Simulation summary

- monoclinic Cd2Zn2Te3Se [C2, monoclinic]: r²SCAN+rVV10 specific heat capacity at constant volume cV (T = 298 K) 0.236 kJ/(kg K)
- Cu2ZnTiS4 [I-42m]: r2SCAN specific heat capacity at constant volume cV (T = 298 K) 0.486 kJ/(kg K)
- Sr2CaBiN [P4/mmm]: r²SCAN+rVV10 specific heat capacity at constant volume cV (T = 298 K) 0.266 kJ/(kg K)
- tetragonal BaZnPF [P4/nmm, tetragonal]: r2SCAN specific heat capacity at constant volume cV (T = 298 K) 0.368 kJ/(kg K)
- rhombohedral Ag2GeTeO6 [R3, rhombohedral]: r2SCAN specific heat capacity at constant volume cV (T = 298 K) 0.373 kJ/(kg K)
- tetragonal CaCuF4 [I4/mcm, tetragonal]: r2SCAN specific heat capacity at constant volume cV (T = 298 K) 0.712 kJ/(kg K)
- tetragonal LaBi2O4I [P4/mmm, tetragonal]: r2SCAN specific heat capacity at constant volume cV (T = 298 K) 0.234 kJ/(kg K)
- MgSO4 [Cmcm]: r2SCAN specific heat capacity at constant volume cV (T = 298 K) 0.782 kJ/(kg K)
- triclinic FeAsO4 [P-1, triclinic]: r²SCAN+U specific heat capacity at constant volume cV (T = 298 K) 0.550 kJ/(kg K)
- rhombohedral Ba2NH [R-3m, rhombohedral]: r2SCAN specific heat capacity at constant volume cV (T = 298 K) 0.294 kJ/(kg K)
- orthorhombic Sr3AlP3 [Pnma, orthorhombic]: r²SCAN+rVV10 specific heat capacity at constant volume cV (T = 298 K) 0.421 kJ/(kg K)
- rhombohedral Hf2Ru3Sb2 [R3m, rhombohedral]: r2SCAN specific heat capacity at constant volume cV (T = 298 K) 0.183 kJ/(kg K)
- orthorhombic BaAg2SnS4 [I222, orthorhombic]: r2SCAN specific heat capacity at constant volume cV (T = 298 K) 0.311 kJ/(kg K)
- monoclinic SrFe3(P2O7)2 [P21/c, monoclinic]: r²SCAN+U specific heat capacity at constant volume cV (T = 298 K) 0.604 kJ/(kg K)
- tetragonal Cu[B(OH)4]Cl [P4/n, tetragonal]: r2SCAN specific heat capacity at constant volume cV (T = 298 K) 0.815 kJ/(kg K)
- orthorhombic Gd3InO6 [Cmc21, orthorhombic]: r2SCAN specific heat capacity at constant volume cV (T = 298 K) 0.301 kJ/(kg K)
- YScO2(O2) [Cm]: r2SCAN specific heat capacity at constant volume cV (T = 298 K) 0.577 kJ/(kg K)
- Ba7Ti(BO3)6 [R-3]: r2SCAN specific heat capacity at constant volume cV (T = 298 K) 0.407 kJ/(kg K)
- HP-Bi2O3 [P31c, trigonal]: r2SCAN specific heat capacity at constant volume cV (T = 298 K) 0.230 kJ/(kg K)
- tetragonal MgHgCd2S4 [I-42m, tetragonal]: r²SCAN+rVV10 specific heat capacity at constant volume cV (T = 298 K) 0.316 kJ/(kg K)
- SrAgF4 [I4/mcm]: r2SCAN specific heat capacity at constant volume cV (T = 298 K) 0.493 kJ/(kg K)
- NiCr2GeO6 [R3]: r²SCAN+U specific heat capacity at constant volume cV (T = 298 K) 0.536 kJ/(kg K)
- La3WO6(BO3) [P63]: r2SCAN specific heat capacity at constant volume cV (T = 298 K) 0.342 kJ/(kg K)
- hexagonal AcHS [P63/mmc, hexagonal]: r2SCAN specific heat capacity at constant volume cV (T = 298 K) 0.207 kJ/(kg K)